Simulation summary

r2SCAN gives Hf3 N4 in #139 a bulk modulus B of 239 GPa. When Hf3 N4 (cubic (c-Hf3 N4), I-43d) is measured, the bulk modulus is 227 GPa.
r²SCAN+rVV10 predicts that InHf2GeTe2 in P63/mmc has a bulk modulus B of 58 GPa.
r2SCAN predicts that Hg3 Mg5 in #193 has a bulk modulus B of 47 GPa.
r²SCAN+rVV10 predicts that Ba8 Cs1 K3 O10 in #164 has a bulk modulus B of 31 GPa.
r²SCAN+rVV10 predicts that Tl4ScIn3S8 in Cc has a bulk modulus B of 28 GPa.
r²SCAN+U predicts that As4 Ca3 Co1 O14 in #5 has a bulk modulus B of 94 GPa.
r2SCAN gives PdCu3 in P4/nmm a bulk modulus B of 168 GPa.
r2SCAN predicts that ZrCuSiAs-type LaZnAsO has a bulk modulus B of 75 GPa.